Calculated properties

Experimentally, Ni (Fm-3m) has a work function of 5.35 eV. According to LDA on rescaled PBEsol geometries, the (223) face of Ni (space group Fm-3m) (vicinal to (111), no surface reconstruction) (remark: not checked against measurements) has a work function Φ of 5.30 eV. At the r2SCAN+rVV10 + harmonic transition-state theory on rescaled r2SCAN geometries and vibrations level, B(i) migration in TiSi2 (space group Cmcm) (boron substitutes for and ejects a lattice silicon atom during migration, along [001], where diffusion is fastest, exposed to B2H6 and H2 at 1 bar each, hypothetical dilute solid solution with no compound formed) (remark: not checked against measurements; one hop wasn't confirmed by a DFT saddle, so a barrier may be higher; reaching this path from the most stable site may cost more) shows a log10 permeability in atoms/(m·s) at 100 °C of -20.7, a log10 permeability in atoms/(m·s) at 400 °C of 0.7 and a log10 permeability in atoms/(m·s) at 800 °C of 10.7. According to r2SCAN+rVV10, the reaction SiH3(NiPr2) → SiH3* + NiPr2* (dissociative adsorption) on bare anatase TiO2(101) (simulation box cross-sectional area: 1.16 nm2) (remark: charges from the smooth valence density) has a Bader charge on the reacting Ti atom in the transition state of 2.32 e, a Bader charge on the reacting O atom in the transition state of -1.34 e, a Bader charge on the reacting Si atom in the transition state of 2.76 e and a Bader charge on the reacting N atom in the transition state of -1.28 e. At the HSE level, a Ti–Sc defect pair (Ti(Hf)–Sc(Hf)) in monoclinic HfO2 (space group P21/c) (charge 0, spin 1/2, about C1 symmetry, nucleus: O with 2 Hf at 2.04 to 2.05 Å and 1 Sc at 2.12 Å, 2.7 Å from the atom with the most spin) (remark: a lower, rearranged state exists) shows a smallest-magnitude principal value of the ¹⁷O hyperfine tensor of 1.12 MHz, a principal component of A(¹⁷O) with the second-largest magnitude of 1.48 MHz, a ¹⁷O HFC principal value A_ii (greatest in magnitude) of -25.4 MHz and an A_iso^core(¹⁷O) of 7.44 MHz. According to PBE0-D3(BJ)/SMD//B3LYP-D4, the aqueous cleavage of the Hf-N bond of Hf(OH)3-NH2 (a cluster model of the oxidised surface of a nitride of Hf) by water (3 further explicit waters, in pure water, hydrolysis) (remark: this method missed its lab check; the change with temperature is unreliable; the metal has fewer neighbors than in many solids, so may react far more easily than its film; the metal may hold too few waters; ωB97M-V's barriers on metals are below measured ones) has a log10 of the pseudo-first-order Eyring rate constant per bond in s⁻¹ at 80 °C in pure water of 4.9 and a log10 of the pseudo-first-order Eyring rate constant per bond in s⁻¹ at 160 °C in pure water of 6.3. According to DLPNO-CCSD(T)/CBS//B3LYP-D4 plus ωB97M-V/SMD solvation, the wet-etch step in which aqueous OH⁻ breaks the Ge-H bond of SiGe (modeled as the cluster GeH(SiH3)(OH)-H) (3 extra explicit H2O, [etchant] = 1 M, associative pathway) (remark: this method missed its lab check; the change with temperature is unreliable; rough, as its top isn't a saddle; ωB97M-V's barriers for Ge and SiGe are far above those from measured etch rates) has a log10 of the Eyring rate constant per bond (s⁻¹) at 80 °C and 1 M etchant of -4.7. At the PBEsol on HSE06 geometries level, a Se–N defect pair (Se(As)–N(As)) in cubic GaAs (charge 0, spin 1/2, about Cs symmetry, nucleus: As with 4 Ga at 2.44 to 2.50 Å, 2.5 Å from the atom with the most spin, mean of 2 alike) (remark: this charge is never the stable one; the cell is far too small for this state; rough, as it's sensitive to the k-mesh; the isotropic part lacks core polarization; in a test radical the isotropic part was over 25% off the all-electron value) shows a ⁷⁵As isotropic hfcc of 134 MHz and a b(⁷⁵As) (anisotropic hf term, A∥ = a + 2b) of 4.77 MHz. According to r2SCAN+rVV10, the etch step (*NH)2(*O)Si(OH) + HF(g) + HF(g) → (*NH)(*O)SiF(OH) + *NH2 + HF(g) (HF breaking the Si-N back bond, with a second HF as the proton's relay) on a-Si2N2O (1.7 NH2 nm⁻², 3.4 OH nm⁻², 3.4 NH nm⁻²) (Si site, starting coordination 2 O (1.62, 1.66 Å) + 2 N (1.70, 1.73 Å), rupture of the 1.73 Å bond, lateral cell area 1.18 nm²) (remark: one patch of a glass that a learned potential made; one site of one small amorphous model; the surface is metastable, as it has a lower form) has a ZPE correction to E_a (adsorbed state → TS) of 0.13 eV, a ΔE_ZPE of the transition state vs. separated reactants of 0.22 eV and a zero-point correction ΔE_ZPE to the adsorption energy of the co-adsorbed reactant pair of 0.09 eV. According to RPBE, cluster of 3 Re atoms on Ti(0001) (lowest-energy structure found, unreacted with the surface) (remark: the same calculation in r2SCAN+rVV10 missed its lab check; the slab's magnetism may be an artefact) has a per-atom dissociation energy of the supported cluster into isolated adatoms of 0.19 eV, a ΔE for detaching one adatom to infinite separation on the surface of 0.41 eV, an E_form per atom (vs. bulk metal) of 0.96 eV and an E_bind per atom, free-atom reference (positive = stable) of 6.09 eV. At the PBEsol ΔSCF on HSE06 geometries level, an added N atom (bonded to 3 Si at 1.83 to 1.85 Å; 1.8 Å into the Si from the interface) at a Si dangling bond (backed by three Si) with N in place of the Si (charge 0; 1.8 Å into the Si from the interface) in a stack of nitrided Si(001)/SiO2 stack (remark: atoms' shifts narrowly missed their lab check; one small model of the interface) shows a N 1s BE (vs. Si VBM, calibrated to one measured peak) of 397.64 eV. According to optB86b-vdW on r2SCAN geometries, Re migration by the vacancy mechanism in PtAl2 (space group Fm-3m) (on Al's site, paired with a vacancy of Al) (remark: not checked against measurements; a structure wasn't relaxed in its final electronic state; activation energies built on it missed their lab check) has a migration energy for three-dimensional diffusion of 2.07 eV and a highest saddle-point energy for solute jumps, relative to the most stable solute–vacancy pair of 2.07 eV. According to GGA-PBEsol, O diffusion along the coincidence interface of Ir(111) with Ti-terminated TiN(111) (matched at 16:13 surface cells, rotated by 13.9°, TiN strained by 0.8% and 0.8%) (remark: the same calculation in r2SCAN missed its lab check; an idealized interface) has a relative energy of interstitial O, referenced to the most stable O state there of 0.00 eV.